## free pair of neutral oxygen and zirconium atoms, lowest-energy state found, classical scattering from the repulsive branch, as a function of c.m. collision energy
scalar-relativistic MP2 results
remark: not checked against measurements; less sure, as one determinant describes the pair poorly
momentum-transfer cross section (at 300 eV): 1.59 Å²
momentum-transfer cross section (at 1000 eV): 0.787 Å²

## water-induced Ga–As bond scission in aqueous Ga(OH)2(H2O)-AsH2 (a molecular model of GaAs), neat H₂O, hydrolytic route, 2 added explicit H₂O
LC-ωPBE-D3(BJ)/SMD//B3LYP-D4 results
remark: this method missed its lab check; in ωB97M-V/SMD it lies below a neighboring minimum, so is no barrier from that side; includes the metal's uptake of water; the metal may hold too few waters
Gibbs energy of the second transition state relative to the separated reactants (Ga-As breaks, 25 °C): 24.2 kJ/mol

## gas-phase dissociative electron attachment e⁻ + GeMe(OMe) → Ge(OMe) + CH3⁻
B2GP-PLYP-D3(BJ)//ωB97X-D3(BJ) results
remark: not checked against measurements
thermochemical threshold energy at 0 K: 2.80 eV

## H-covered diamond(111), reaction H* → H(g) (desorption of a radical) at a surface C atom, 0.88 nm² simulation cell
HSE06-D3(BJ)//r2SCAN+rVV10 results
remark: not checked against measurements
desorption energy: 4.46 eV

## H-terminated Si(110) (one H per surface Si atom), band of the bend of SiH bonded to three Si (8 modes per cell) at the reacting site after the step Si-H* + MoO2Cl2 → Si-MoO2Cl* + HCl, slab model with a cell area of 1.3 nm²
rev-vdW-DF2 results
remark: not checked against measurements; the product may have lower forms
infrared intensity (per cell, field normal to the surface): 4.1 km/mol

## short-circuited Zr/wz-Al0.67Sc0.33N/Zr heterostructure with all layers (0001)-oriented, 8 cation layers thick, ordered alloy with zigzag minority-cation chains, hcp Zr strained to match the film, single domain
LDA on r2SCAN+rVV10 geometries results
remark: not checked against measurements; an interface reacted; a band edge may be pinned at the Fermi level
out-of-plane electric field in the film (negative if it opposes the polarization): 0.3 MV/cm

## near-interface O vacancy in interface model 2 of SiO2 on Si(001), 1.4 Å into the Si from interface 1, total charge 0, reaction: Si-Si + H2 → Si-H + H-Si
r²SCAN results
remark: one path at one site in one model; may include a change elsewhere in the stack; the reactants have a lower arrangement; not checked against measurements
forward barrier: 2.08 eV
reaction energy (final less initial state): 0.29 eV

## P21/c HfO2 with 3.12% of the cations replaced by Ca, charge-balanced by O vacancies at 1.56% site concentration, polar-phase (001) in-plane lattice, ε_∥ = -3%, this phase in its lowest-energy epitaxial orientation, single quasirandom Hf31CaO63 supercell
r²SCAN results
remark: not checked against measurements
energy relative to the polar Pca21 film: -43.6 meV per formula unit

## layer of atomic N on the Si-terminated tetragonal MoSi2(112) surface, 4.8 N/nm²
RPBE on rescaled rev-vdW-DF2 geometries results
remark: the same calculation in rev-vdW-DF2 missed its lab check on pure metals
mean adsorption energy per N atom (N taken from gaseous NH3 minus 3/2 H2, negative if exothermic): 0.38 eV

## GeOsZr [P-62m, #189], after r2SCAN structural relaxation
r2SCAN + Boltzmann transport with a constant mean free path results
remark: this method missed its lab check; a component's sign depends on the scattering that is assumed; so anisotropic that a polycrystal's value can lie far from the mean
ordinary weak-field Hall coefficient at 295 K (negative if electron-like) (field along a): -1.18 ×10⁻¹⁰ m³/C
ordinary weak-field Hall coefficient at 295 K (negative if electron-like) (field along c): -15.0 ×10⁻¹⁰ m³/C
ordinary weak-field Hall coefficient at 295 K (negative if electron-like) (averaged over directions): -5.80 ×10⁻¹⁰ m³/C

## gas-phase reaction AsH2(NiPr2) → AsH2(NHiPr) + propene
CCSD(T)//PBE0-D3(BJ) results
remark: not checked against measurements
reaction enthalpy at 298 K: 60.6 kJ/mol

## rhombohedral LaAlO3 [R-3c], vacancy of La next to a vacancy of O, charge -1, atom: Al with 6 O at 1.86 to 1.95 Å, 3.2 Å from the defect
r²SCAN results
Bader charge of Al (ground state): 2.52 e
change in the Bader charge of Al (from the perfect crystal): 0.00 e

## aqueous Si-C bond breaking with water as the reactant (Si(OH)3-CH2SiH3 cluster for SiC or SiCO), 1 further explicit water, in pure water, direct path with no adduct
r2SCAN-D4/SMD//B3LYP-D4 results
remark: this method missed its lab check
Gibbs energy of the reactant complex relative to the separated reactants (25 °C): 8.4 kJ/mol
Gibbs energy of the transition state relative to the separated reactants (Si-O forms, Si-C breaks and H transfer, 25 °C): 179.5 kJ/mol
Gibbs energy of the product complex relative to the separated reactants (25 °C): -66.8 kJ/mol

## gaseous WO, name: tungsten monoxide
r2SCAN-D4//ωB97X-D3(BJ) results
remark: not checked against measurements; a ground state's spin is unsure
vertical ionization energy: 7.59 eV
adiabatic ionization energy: 7.58 eV

## Ru3(CO)10(NO)2 in the solid state, molecular solid, P21/c, 4 f.u. per primitive cell
r2SCAN+rVV10//rev-vdW-DF2 results
remark: the same calculation in rev-vdW-DF2 missed its lab check on differences between like compounds; the crystal wasn't fully relaxed
static sublimation energy (no vibrations): 125.0 kJ/mol
sublimation enthalpy at 298 K (estimated as the static energy minus 2RT): 120.0 kJ/mol

## Ruddlesden-Popper phase Sr4Ti3O10, (001) film at -0.5% biaxial strain, space group Cmce
r2SCAN+rVV10 results
remark: not checked against measurements
effective coordination number of Ti: 6
largest displacement of Ti from its ideal site: 0.05 Å
largest displacement of O from its ideal site: 0.13 Å

## non-crystalline HfO2 with 6.7 surface OH groups per square nanometer, reaction O-H* + Hf(NMe2)4 → O-Hf(NMe2)3* + HNMe2 (Hf(NMe2)4 = tetrakis(dimethylamido)hafnium) at a full inhibitor layer of bis(dimethylamino)dimethylsilane (bound by SiMe2(NMe2)2 + H* → SiC4H12N* + C2H7N; 1.7 per nm²), 1.19 nm² periodic slab model
r2SCAN+rVV10 results
remark: not checked against measurements; includes a rearrangement of the surface; one patch of a glass that a learned potential made
reaction energy (from the separated reactants to the adsorbed products): -1.22 eV
reaction energy (from the separated reactants to the separated products): -0.51 eV

## Al (aluminum) [Fm-3m, #225], tin on the aluminum sublattice at the γ_us configuration for (111) slip by 1/6[11-2]
r²SCAN results
remark: not checked against measurements
segregation energy (on the site nearest the fault plane, negative if bound): -0.144 eV
change in the fault energy per 1% of sites (estimated for a dilute random solution): -7.9 mJ/m²

## gas-phase dissociative ionization e⁻ + HfCl4(SMe2) → HfCl4⁺ + Me2S + 2 e⁻
r2SCAN-D4//ωB97X-D3(BJ) results
remark: not checked against measurements
thermochemical threshold energy at 0 K: 11.96 eV

## HfO2 + 18.8 at.% Y (cation basis), orthorhombic Pbca, antipolar, with 4.69% of O sites empty to balance the dopant charge, cell and ions relaxed to zero stress, single Hf26Y6O61 SQS cell
r2SCAN+rVV10 results
remark: a more distorted form of the stress-free antipolar phase is lower
effective coordination number of Y: 6.6
mean bond length of Y: 2.280 Å
effective coordination number of Hf: 6.5
mean bond length of Hf: 2.124 Å
effective coordination number of O: 3.4
mean bond length of O: 2.143 Å

## HfO2 + 3.12 at.% Be (cation basis), orthorhombic Pbca, antipolar, with 1.56% of O sites empty to balance the dopant charge, cell and ions relaxed to zero stress, single Hf31BeO63 SQS cell
HSE06 on r2SCAN+rVV10 geometries results
remark: not checked against measurements
highest filled level relative to the polar Pca21 phase's (aligned at the anions): -0.04 eV
lowest empty level relative to the polar Pca21 phase's (aligned at the anions): -0.14 eV

## α-cristobalite SiO2(101) with 4.9 Si-CH3 per nm² and adsorbed N2H4, non-dissociative adsorption, θ = 0.61 nm⁻²
rev-vdW-DF2//r2SCAN+rVV10 results
remark: not checked against measurements
adsorption energy (negative if bound): -0.33 eV

## 4H-SiC [P63mc], Sc on Si's site next to interstitial H, 4H polytype, charge 0, Cs symmetry, local vibrational mode: the 2nd highest of 4, a bend or wag of H across its bond to C
HSE06 at r2SCAN's lattice results
harmonic wavenumber: 1029 cm-1

## Co adatom on Pd(100)
GGA-PBEsol results
remark: the same calculation in r2SCAN+rVV10 missed its lab check on barriers
hopping diffusion barrier in the easiest direction: 1.094 eV
barrier for exchange with a surface atom: 0.594 eV